Calculated properties

1. an extra Ni atom in amorphous MgAl2O4, charge 0, mean over cells: PBEsol on r2SCAN geometries (remark: not checked against measurements; a learned potential made the glass) barrier to migrate 10 Å from its lowest site 2.26 eV